Calculated properties

In4AlAs2NSb2 [Cm]
functional: r2SCAN meta-GGA
remark: doubtful: the cell and its end members may not have kept one structure
excess enthalpy over a mechanical mixture of Cm In<sub>4</sub>AlAs<sub>3</sub>Sb<sub>2</sub> and Cm In<sub>4</sub>AlN<sub>3</sub>Sb<sub>2</sub>: 86.70 meV per atom